Computed values

antipolar orthorhombic (Pbca) Hf0.5Zr0.5O2 with Ti on 6.25% of the cation sites, clamped to the polar phase's (001) plane at -1% biaxial strain, in its own lowest orientation, one quasi-random Hf15Zr15Ti2O64 cell / r2SCAN+rVV10 / mean Bader charge of Ti: 2.36 e / mean Bader charge of Hf: 2.73 e / mean Bader charge of Zr: 2.69 e / mean Bader charge of O: -1.34 e